Calculated properties

ZnHg3S3Se (space group R3m) / hybrid DFT (HSE06) / calculated energy band gap 0.38 eV
SrMn₂Cl₆ (space group No. 162) / DFT (r2SCAN) / magnetic moment 1.11 μB/atom
SnSi₂P₃ (space group No. 1) / vdW-DF3-opt1 / excess enthalpy over a mechanical mixture of R3m SnP and R3m SiP 22.72 meV atom⁻¹
Sr₂CoIrIn₄ (space group No. 38) / DFT (LDA) / average volume per atom 22.0 Å^3/atom
Sr2BeN2 (space group I4/mmm) / DFT (r2SCAN) / average volume per atom 17.2 Å^3/atom
tantalum(II) oxide (space group No. 166), P = 16 GPa / MACE-MPA-0 (machine-learned potential) / lowest Γ-point phonon frequency excluding acoustic modes (imaginary reported as negative) 281.6 cm^-1
BeMg₃Se₄ (space group No. 121), at the lattice parameters of BeMg₃S₄ / DFT-PBEsol / lowest Γ-point phonon frequency excluding acoustic modes (imaginary reported as negative) 43.55 cm^-1 / mean electronic dielectric constant ε∞ 5.251 / static refractive index n(0) averaged over directions 2.292 / optical birefringence (extraordinary minus ordinary) -0.006
ordered Mg₀.₆Zn₀.₄Se₀.₄Te₀.₆ (space group No. 160) / TM / electron effective mass 0.19 m0
HfTi₂N (space group No. 65) / hybrid DFT (HSE06) / density of states within about 0.2 eV of the Fermi energy 0.283 states/eV per atom / avg. Fermi velocity vF 4.948 10⁵ m/s / G_Hill 111.1 GPa / VRH Young's modulus 272.5 GPa / Hill-averaged Poisson ratio 0.227 / polycrystalline P-wave velocity 6.226 km s⁻¹
Ru3Ga (space group I4/mmm), on the lattice of Mn3Ga / MACE-MPA-0 (machine-learned potential) (remark: without LO-TO splitting) / maximum zone-center phonon frequency (no LO-TO splitting) 262 cm^-1
CaAlSnH (space group No. 156) / DFT-PBEsol / lowest Γ-point phonon frequency excluding acoustic modes (imaginary reported as negative) 129.1 cm^-1
ordered TiS₁.₅Se₀.₅ (space group No. 12) / HSE06+D3(BJ) / heat of formation -1.51 eV atom⁻¹
Sc₄Sb₂AsTe (space group No. 65) / hybrid DFT (HSE06) / heat of formation -1.32 eV atom⁻¹
HfZn (space group No. 129) / DFT (LDA) / density of states within about 0.2 eV of the Fermi energy 0.697 states/eV per atom / avg. Fermi velocity vF 3.413 10⁵ m/s
Ca3AsBrCl2 (space group P4/mmm) / PET-OMAD-S (machine-learned potential) / elastic constant C44 19.07 GPa / Hill-averaged Poisson ratio 0.231 / polycrystalline P-wave velocity 4.917 km s⁻¹ / S-wave velocity of the polycrystalline material 2.909 km s⁻¹ / ΘD (elastic) 319.4 K
barium triselenide (space group No. 12) / DFT (r2SCAN) / heat of formation -1.15 eV atom⁻¹
KScSeTe (space group No. 160) / DFT-PBEsol / elastic constant C13 22.56 GPa / elastic constant C33 65.85 GPa / elastic constant C44 24.48 GPa / Hill-averaged Poisson ratio 0.245 / polycrystalline P-wave velocity 4.027 km s⁻¹ / S-wave velocity of the polycrystalline material 2.340 km s⁻¹
Fe5As (space group Cmmm) / hybrid DFT (HSE06) (remark: doubtful: it relaxed to a cell whose proportions differ from the given one's by over 8%) / density of states within about 0.2 eV of the Fermi energy 0.284 states/eV per atom / near-EF spin polarization -24.69 % / maximum local spin moment 3.165 Bohr magnetons
NiB (space group I41/amd) / DFT (r2SCAN) (remark: without LO-TO splitting) / maximum zone-center phonon frequency (no LO-TO splitting) 783 cm^-1
NbW₂C₂N (space group No. 38) / LAK (remark: doubtful: it includes the strain energy of another functional's geometry) / heat of formation -0.41 eV atom⁻¹
TiGaSi (space group No. 63), +0.8% strain applied along the [010] axis / r2SCAN+SOC / density of states within about 0.2 eV of the Fermi energy 0.492 states/eV per atom / energy difference ΔE with respect to the unstrained lattice 0.453 meV atom⁻¹ / uniaxial stress (tension positive) 1.251 GPa
CsMgZnBO₃Br₂ (space group No. 146) / DFT-PBEsol / heat of formation -2.07 eV atom⁻¹
BaSrCaFeSe₆ (space group No. 216) / DFT-PBEsol / density of states within about 0.2 eV of the Fermi energy 0.789 states/eV per atom / near-EF spin polarization -42.17 % / maximum local spin moment 1.872 Bohr magnetons
Cs₂RbBi₃Te₂SSe₃ (space group No. 1) / r2SCAN+D3(BJ)-ATM (remark: doubtful: it includes the strain energy of another functional's geometry) / excess enthalpy over a mechanical mixture of Cm Cs₃Bi₃Te₂SSe₃ and Cm Rb₃Bi₃Te₂SSe₃ 2.817 meV atom⁻¹